Calculated properties

Calculations on Cu3RhY3 (space group C2/m, No. 12) with r2SCAN meta-GGA yield a mean Bader basin volume (Y) of 16.9 Å³, a mean Bader basin volume (Rh) of 24.0 Å³ and a mean Bader basin volume (Cu) of 22.2 Å³.

With r2SCAN meta-GGA, we obtain for GaPtRhBa2 (space group P4/nmm, No. 129) a field gradient Vzz (Rh) of 6.64 ×10²¹ V/m², a field gradient's asymmetry (Rh) of 0.00, a field gradient Vzz (Ga) of 1.67 ×10²¹ V/m², a field gradient's asymmetry (Ga) of 0.00, a quadrupole coupling size (Ga) of 6.89 MHz and a highest NQR line (Ga) of 3.45 MHz.

With r2SCAN meta-GGA, we obtain for In3Ir5 (space group Cmmm, No. 65) a states at Fermi level with spin-orbit coupling of 0.76 per eV per atom.

Calculations on Nb3Mo(PO4)6 (space group R3) with r2SCAN+U shifted to the HSE06 gap yield a computed onset above band gap of 0.04 eV, an onset of direct absorption at 10 per μm of 3.73 eV, a direct absorption at 589 nm of 5.4 per μm and an efficiency of an ideal solar cell 0.5 μm thick by direct absorption of 18.4 %.

With r2SCAN meta-GGA, we obtain for Fe3Y4C5 (space group C2/m, No. 12) a plasma frequency of 1.14 eV, a rms Fermi velocity of 1.51 ×10⁵ m/s, a resistivity times mean free path of 63.0 ×10⁻¹⁶ Ω m², a lowest plasma frequency of 0.83 eV, a highest plasma frequency of 1.33 eV and a resistivity times mean free path along best axis of 50.6 ×10⁻¹⁶ Ω m².

With r2SCAN meta-GGA, we obtain for Al3Ni3Zr2Sc (space group Amm2, No. 38) a colour CIELAB (L*) of 81, a colour CIELAB (a*) of -1, a colour CIELAB (b*) of 3 and a colour CIELAB (C*) of 4.

With r2SCAN meta-GGA, we obtain for AlNi4Zr2Si3 (space group P-4m2, No. 115) a mean Bader basin volume (Zr) of 13.8 Å³, a mean Bader basin volume (Ni) of 15.5 Å³, a mean Bader basin volume (Al) of 5.8 Å³ and a mean Bader basin volume (Si) of 14.1 Å³.

Calculations on IrFeNb14 (space group P4/mmm, No. 123) with r2SCAN meta-GGA yield a mean Bader basin volume (Nb) of 16.9 Å³, a mean Bader basin volume (Fe) of 16.1 Å³ and a mean Bader basin volume (Ir) of 23.0 Å³.